Computed values

compound; case; functional; remark; result
amorphous SiO2 with 4.1 OH per nm²; "reaction O-[C3H9Si]* + HfCp2Me2 → O-Hf(C5H5)2Me* + [C3H9Si]Me (HfCp2Me2 = bis(cyclopentadienyl)dimethylhafnium) at a full inhibitor layer of (dimethylamino)trimethylsilane (bound by SiMe3(NMe2) + H* → SiC3H9* + C2H7N; 2.8 per nm²), 1.45 nm² cell"; r2SCAN+rVV10; "not checked against measurements; one patch of a glass that a learned potential made; the slab has a lower form"; "adsorbed-product state energy with respect to the isolated reactants -0.19 eV; overall reaction energy, separated reactants to separated products -0.73 eV"
step in which adsorbed CH3 and adsorbed O react to give adsorbed CH2 and adsorbed OH on Ru(10-11); -; optB88-vdW//rev-vdW-DF2; not checked against measurements; energy change of the surface reaction, each species adsorbed on its own 0.34 eV
the reaction CH3CHOH* → CH2CHOH* + H* on Co(0001); -; rev-vdW-DF2; not checked against measurements; energy change of the surface reaction, each species adsorbed on its own -0.38 eV
amorphous MoO3 with 4.1 OH per nm² (a model of molybdenum's native oxide); "reaction O-H* + Ru(tmm)(CO)3 → O-Ru(CO)3(tmm·H)* (Ru(tmm)(CO)3 = tricarbonyl(trimethylenemethane)ruthenium) at a full inhibitor layer of (dimethylamino)trimethylsilane (bound by SiMe3(NMe2) + H* → SiC3H9* + C2H7N; 2.7 per nm²), less one molecule per cell,, 1.46 nm² cell"; r2SCAN+rVV10; "not checked against measurements; one patch of a glass that a learned potential made"; adsorbed-product state energy with respect to the isolated reactants -0.99 eV
step Al(acac)(CH3)_ads → Al(CH3)_ads + acac_ads on the Al/Ni-terminated NiAl(110) slab; acac: acetylacetonate; optB88-vdW//rev-vdW-DF2; this method puts whole depositions too far uphill; energy change of the surface reaction, each species adsorbed on its own 0.88 eV
the reaction WCl6* + Si* → WCl5* + SiCl* on Si-terminated tetragonal WSi2(112); -; rev-vdW-DF2; this method puts whole depositions too far uphill; energy change of the surface reaction, each species adsorbed on its own -1.02 eV
reaction Rh(C2H5)* → Rh* + C2H5* on Al/Rh-terminated RhAl(110); -; rev-vdW-DF2; this method puts whole depositions too far uphill; energy change of the surface reaction, each species adsorbed on its own 0.45 eV
MoO(OH)* dissociation into MoO* and OH* on Mo(110); -; RPBE//rev-vdW-DF2; this method puts whole depositions too far uphill; energy change of the surface reaction, each species adsorbed on its own 0.27 eV
reaction cyclo[CH(SiH2)CHCHCHCH]* → cyclo[CH(SiH)CHCHCHCH]* + H* on Si-terminated hexagonal MoSi2(10-11); -; RPBE//rev-vdW-DF2; not checked against measurements; energy change of the surface reaction, each species adsorbed on its own -0.58 eV
step in which adsorbed WHCl5 and adsorbed H react to give adsorbed WCl5 and adsorbed H2 on W(110); -; RPBE//rev-vdW-DF2; "this method puts whole depositions too far uphill; a pose with a barely broken bond is lower"; energy change of the surface reaction, each species adsorbed on its own -0.29 eV
NH2/NH-terminated β-Si3N4(0001) (6.0 NH2/nm², 6.0 NH/nm²); etch step (*N)2(*NH)SiF + PF5(g) → (*N)2SiF2···*NH(PF4) (PF5 adding across the Si-N back bond (to *NH)), in-plane cell area of 1.50 nm²; r2SCAN+rVV10; "not checked against measurements; other bonds change too"; reaction energy from separated reactants to product 3.68 eV
Si(100)-(2×1), with one H on each dimer atom; "etch step H(g) → H (on its neighbour Si), with the surface's Si-Si parted (the first reaction of H• near the Si-Si dimer bond of (*O)(*Si)(*SiH)SiH; O inserted in one of its back bonds), 1.18 nm² cell"; HSE06-D3(BJ)//r2SCAN+rVV10 with a CCSD(T) cluster correction; not checked against measurements; reaction energy from the separated reactants to the product -0.85 eV
the reaction CH3F* → CH3* + F* on Si-terminated C54-TiSi2(111); -; RPBE//rev-vdW-DF2; not checked against measurements; energy change of the surface reaction, each species adsorbed on its own -1.61 eV
bond-breaking step that turns adsorbed Hf(NH)I4 into adsorbed Hf(NH)I3 plus iodine adatom on Hf/N-terminated HfN(100); -; r2SCAN+rVV10//rev-vdW-DF2; "this method puts whole depositions too far uphill; the program warned about an electronic state"; energy change of the surface reaction, each species adsorbed on its own -1.05 eV
a-Al2O3 with a surface OH coverage of 7.2 per nm²; reaction O-H* + SiMe3(OMe) → O-SiMe3* + MeOH (SiMe3(OMe) = methoxytrimethylsilane), supercell area of 1.11 nm²; r2SCAN+rVV10; "not checked against measurements; one patch of a glass that a learned potential made; the slab has a lower form"; "adsorbed-product state energy with respect to the isolated reactants -0.66 eV; overall reaction energy, separated reactants to separated products 0.13 eV; reaction energy between isolated reactants and isolated products, surface annealed 0.03 eV; energy required to desorb the gaseous product 0.80 eV"
LaAlO3 in the amorphous state; reaction La-O + NH3 → La-NH2 + H-O of one molecule with one La-O bond, single typical site, bond length 2.59 Å, first shell of target La: 7 O, of leaving O: 1 Al and 3 La, angles to the bond at O: 92°, 99°, 102°; PBE0-D3(BJ) on r2SCAN+rVV10 geometries; "the same calculation in r2SCAN+rVV10 missed its lab check on reaction energies; a learned potential made the glass; other bonds change too; the search is unsure in glasses with a metal"; product-state energy with the free molecule plus empty glass as the zero of energy (negative = more stable) 1.29 eV
bare TiN(100); "reaction BuSH → SBu* + H* (by S-H scission, on the surface's metal atoms; BuSH = butanethiol), 1.16 nm² cell"; r2SCAN+rVV10; not checked against measurements; adsorbed-product state energy with respect to the isolated reactants -1.40 eV
H-elimination step cyclo[CCHCHCHCHCH]* → cyclo[CCCHCHCHCH]* + H* on an Ir(111) slab; -; RPBE//rev-vdW-DF2; not checked against measurements; energy change of the surface reaction, each species adsorbed on its own -0.25 eV
the reaction Al(CH3)ClF* → Al(CH3)Cl* + F* on Al/Ir-terminated IrAl(110); -; optB88-vdW//rev-vdW-DF2; this method puts whole depositions too far uphill; energy change of the surface reaction, each species adsorbed on its own 0.76 eV
OH/4H-SiC(0001) (one OH on every first-layer Si); reaction O-H* + SiMe3(NMe2) → O-SiMe3* + HNMe2 (SiMe3(NMe2) = (dimethylamino)trimethylsilane), supercell area of 0.98 nm²; HSE06-D3(BJ)//r2SCAN+rVV10; "not checked against measurements; on the hexagonally stacked one of this polytype's two terraces"; "adsorbed-product state energy with respect to the isolated reactants -0.79 eV; overall reaction energy, separated reactants to separated products -0.43 eV; energy required to desorb the gaseous product 0.36 eV"
dissociation of adsorbed CH2CHN(CH2)CH2 into adsorbed CH2CHNCH2 and CH2 on the Si-terminated NiSi2(111) surface; -; r2SCAN+rVV10//rev-vdW-DF2; not checked against measurements; energy change of the surface reaction, each species adsorbed on its own 0.62 eV
reaction Al(iPr-amd)I* → Al(iPr-amd)* + I* on Al/Co-terminated CoAl(110); iPr-amd: N,N'-diisopropylacetamidinate; optB88-vdW//rev-vdW-DF2; "this method puts whole depositions too far uphill; a bond is so stretched that an adsorbate may be little more than its pieces"; energy change of the surface reaction, each species adsorbed on its own 0.00 eV
the reaction (Cp)* → CHCHCHCHCH* on Co/Si-terminated CoSi(100); -; rev-vdW-DF2; not checked against measurements; energy change of the surface reaction, each species adsorbed on its own 0.24 eV
a-HfO2 with a surface OH coverage of 6.7 per nm²; "reaction HfCl4 → HfCl3* + Cl* at a full inhibitor layer of ethanol (bound by EtOH + OH* → C2H5O* + H2O; 5.9 per nm²), less one molecule per cell,, supercell area of 1.19 nm²"; ωB97M-V//r2SCAN+rVV10; "not checked against measurements; one patch of a glass that a learned potential made"; adsorbed-product state energy with respect to the isolated reactants -1.40 eV
a-Ta2O5 with a surface OH coverage of 4.7 per nm²; "reaction Ru(tmm)(CO)3 → Ru(tmm)(CO)2* + CO (Ru(tmm)(CO)3 = tricarbonyl(trimethylenemethane)ruthenium) at a full inhibitor layer of ethanol (bound by EtOH + OH* → C2H5O* + H2O; 4.7 per nm²), less one molecule per cell,, supercell area of 1.27 nm²"; HSE06-D3(BJ)//r2SCAN+rVV10; "not checked against measurements; one patch of a glass that a learned potential made; the slab has a lower form"; "adsorbed-product state energy with respect to the isolated reactants 1.21 eV; overall reaction energy, separated reactants to separated products 1.33 eV"
step c-[CH2CHCHCHCH2CHCHCH](ad) → c-[CH2CHCHCHCHCHCHCH](ad) + H(ad) on the Si-terminated (011) facet of PtSi (b < a < c); -; rev-vdW-DF2; not checked against measurements; energy change of the surface reaction, each species adsorbed on its own 0.10 eV
hydroxylated β-Ga2O3(010) with 5.8 terminal and 5.8 bridging OH/nm²; "reaction O-H* + O-GaMe2* → (O)2GaMe* + CH4 (later ligand exchange; following O-H* + GaMe3 → O-GaMe2* + CH4; the grafted Ga is bonded to one O and one OH of the surface), surface supercell of 1.37 nm²"; ωB97M-V//r2SCAN+rVV10; not checked against measurements; "ΔE_rxn (separated products) -0.16 eV; overall reaction energy to separated products, best site found -0.33 eV; reaction energy with products still adsorbed -0.47 eV; energy of desorption of the gaseous product 0.31 eV"
step in which adsorbed CCHCHC(CH)CHC and adsorbed O react to give adsorbed CCHCHC(C)CHC and adsorbed OH on Rh(111); -; optB88-vdW//rev-vdW-DF2; not checked against measurements; energy change of the surface reaction, each species adsorbed on its own 0.10 eV
reaction NbH3(Cp)* → NbH2(Cp)* + H* on Si-terminated NbSi2(10-12); -; optB88-vdW//rev-vdW-DF2; "this method puts whole depositions too far uphill; the surface itself rearranges"; energy change of the surface reaction, each species adsorbed on its own -0.59 eV
reaction Ni(dmap)* → Ni(CH3N(CH3)CH2C(CH3)O)* + H* on Ni-terminated δ-Ni2Si(100) (axes b < a < c); dmap: 1-dimethylamino-2-propoxide; RPBE//rev-vdW-DF2; this method puts whole depositions too far uphill; energy change of the surface reaction, each species adsorbed on its own 0.46 eV
the reaction RuH2(PF3)4* → RuH2(PF3)3* + PF3* on Al-terminated RuAl(100); -; r2SCAN+rVV10//rev-vdW-DF2; "this method puts whole depositions too far uphill; an adsorbate has partly split"; energy change of the surface reaction, each species adsorbed on its own -1.76 eV
reaction SiN(CH3)2* + H* → HN(CH3)2* + Si* on Si-terminated TiSi(210) (axes b < c < a); -; rev-vdW-DF2; not checked against measurements; energy change of the surface reaction, each species adsorbed on its own 0.02 eV